Simulation summary

According to DD-PBE0 on HSE06 geometries, a defect pair of interstitial Li and Zn replacing Ga in monoclinic gallium oxide (charge +2, spin 1, on the Ga site with 4 O at a mean 1.84 Å, about Cs symmetry, nucleus: Li with 4 O at 1.87 to 1.97 Å, 1 Zn at 2.50 Å and 1 Ga at 2.51 Å, part of the defect, 1.89 Å from the atom with the most spin) has an isotropic HFCC of ⁷Li of -0.57 MHz, a dipolar HFCC A$_{dip}$ of ⁷Li (A∥ = A$_{iso}$ + 2A_dip) of 2.31 MHz, a C$_{Q}$(⁷Li) of 0.20 MHz and a ∫(ρ↑ − ρ↓) dV over the atom's Voronoi cell of 0.006 electrons.
According to HSE06 hybrid DFT, Li on Ga's site next to Mg on Ga's site in wurtzite GaN in P63mc (charge -1, spin 1, about Cs symmetry, nucleus: Li with 4 N at 1.93 to 2.27 Å, part of the defect, 2.19 Å from the atom with the most spin) has an isotropic HFCC of ⁷Li of -2.32 MHz, a dipolar HFCC A$_{dip}$ of ⁷Li (A∥ = A$_{iso}$ + 2A_dip) of -1.71 MHz, a C$_{Q}$(⁷Li) of 0.36 MHz, a η$_{Q}$ of 0.54, a ∫(ρ↑ − ρ↓) dV over the atom's Voronoi cell of 0.068 electrons and a PAW-sphere p spin population of the atom of 0.007 electrons.
At the DD-PBE0 on HSE06 geometries level, a defect pair of Li replacing Zn and Hf replacing In in InGaZnO$_{4}$ (IGZO) in P2/m (Ga and Zn ordered in rows, charge +1, spin 1/2, on the In site with 6 O at a mean 2.19 Å, about C1 symmetry, nucleus: Li with 5 O at 1.93 to 2.23 Å, part of the defect, 2.14 Å from the atom with the most spin) shows an isotropic HFCC of ⁷Li of -2.16 MHz, a dipolar HFCC A$_{dip}$ of ⁷Li (A∥ = A$_{iso}$ + 2A_dip) of 2.15 MHz, a C$_{Q}$(⁷Li) of -0.12 MHz and a ∫(ρ↑ − ρ↓) dV over the atom's Voronoi cell of -0.004 electrons.
According to DD-PBE0 on HSE06 geometries, a defect pair of interstitial Li and N replacing O in wurtzite zinc oxide (charge +1, spin 1/2, about Cs symmetry, nucleus: Li with 3 O at 1.92 to 1.94 Å and 6 Zn at 2.38 to 2.48 Å, part of the defect, 2.45 Å from the atom with the most spin) has an isotropic HFCC of ⁷Li of -1.88 MHz, a dipolar HFCC A$_{dip}$ of ⁷Li (A∥ = A$_{iso}$ + 2A_dip) of 1.50 MHz, a C$_{Q}$(⁷Li) of -0.16 MHz and a ∫(ρ↑ − ρ↓) dV over the atom's Voronoi cell of 0.001 electrons.